DFT results

Ta2Nb2CN [P-3m1], on the lattice of Ta2Mo2CN / GGA-PBEsol / resistivity at 300 K: 15.6 μΩ cm
Ba2NiGe (barium nickel germanide) [R3m, no. 160] / r²SCAN / resistivity at 300 K: 55.9 μΩ cm
RhAuCuZn [Pmmm] / GGA-PBEsol / resistivity at 300 K: 9.1 μΩ cm
ordered ScSe0.5Te0.5 [P63/mmc, no. 194] / r²SCAN / resistivity at 300 K: 39.1 μΩ cm
Mo5As2P3 [P-6m2] / r²SCAN / resistivity at 300 K: 13.7 μΩ cm
LaMg2Si2 (lanthanum magnesium silicide) [I4/mmm, no. 139] / r²SCAN / resistivity at 300 K: 22.0 μΩ cm
Mg2TiCu intermetallic [I4/mmm, no. 139], on the lattice of Mg2ZrCu / GGA-PBEsol / resistivity at 300 K: 48.8 μΩ cm
Au4CuGa intermetallic [Cmmm, no. 65] / r²SCAN / resistivity at 300 K: 14.4 μΩ cm
ScHfIrAg intermetallic [F-43m, no. 216], on the lattice of ScHfIrRh / GGA-PBEsol / resistivity at 300 K: 33.5 μΩ cm
Ta2CAs [R3m, no. 160] / r²SCAN / resistivity at 300 K: 22.6 μΩ cm
Cu7Te [Fm-3m] / r²SCAN / resistivity at 300 K: 17.7 μΩ cm
Mg2NiAl3 intermetallic [P63/mmc, no. 194] / GGA-PBEsol / resistivity at 300 K: 11.5 μΩ cm
Ru3Co2Al5 intermetallic [P4/mmm, no. 123] / GGA-PBEsol / resistivity at 300 K: 10.1 μΩ cm
Ti2SnN (titanium tin nitride) [R3m, no. 160] / r²SCAN / resistivity at 300 K: 22.6 μΩ cm
AgTaCu2 intermetallic [P-6m2, no. 187] / GGA-PBEsol / resistivity at 300 K: 24.7 μΩ cm
MoIr3 [P63/mmc] / GGA-PBEsol / resistivity at 300 K: 13.6 μΩ cm
Mo2WAl intermetallic [Fm-3m, no. 225], on the lattice of Ti2WAl / GGA-PBEsol / resistivity at 300 K: 20.7 μΩ cm
CaY2SnC (calcium yttrium tin carbide) [P4/mmm, no. 123] / r²SCAN (remark: doubtful) / resistivity at 300 K: 44.4 μΩ cm
HfPdNi2Ge2 (hafnium palladium nickel germanide) [P4mm, no. 99], +3% biaxial strain in the (001) plane, other dimensions held / GGA-PBEsol / resistivity at 300 K: 84.7 μΩ cm
ZrMoCN [P31m, no. 157] / GGA-PBEsol / resistivity at 300 K: 131.8 μΩ cm
NbAl7 intermetallic [P2/m, no. 10] / r²SCAN / resistivity at 300 K: 16.1 μΩ cm
SrMgInAl2 [Imm2] / r²SCAN / resistivity at 300 K: 15.4 μΩ cm
La2PdCuZn4 [Amm2] / GGA-PBEsol / resistivity at 300 K: 40.8 μΩ cm
MoRhPt [I4mm] / GGA-PBEsol / resistivity at 300 K: 10.1 μΩ cm
Ti2ZnGa3 [R-3m] / r²SCAN / resistivity at 300 K: 30.8 μΩ cm
HfZrCu intermetallic [I4mm, no. 107] / GGA-PBEsol / resistivity at 300 K: 26.7 μΩ cm
Zr5CN4 [P-6m2, no. 187] / r²SCAN / resistivity at 300 K: 92.5 μΩ cm
SrCa3Rh intermetallic [Pm-3m, no. 221] / r²SCAN / resistivity at 300 K: 16.4 μΩ cm
Y4ZnGa3 intermetallic [P4/mmm, no. 123] / r²SCAN / resistivity at 300 K: 30.0 μΩ cm
TiIrCo2 intermetallic [P4/mmm, no. 123] / GGA-PBEsol / resistivity at 300 K: 15.9 μΩ cm
Sc3Ir2Zn intermetallic [P4/mmm, no. 123] / GGA-PBEsol / resistivity at 300 K: 13.4 μΩ cm
Y3Li2Ag intermetallic [P4/mmm, no. 123] / GGA-PBEsol / resistivity at 300 K: 33.9 μΩ cm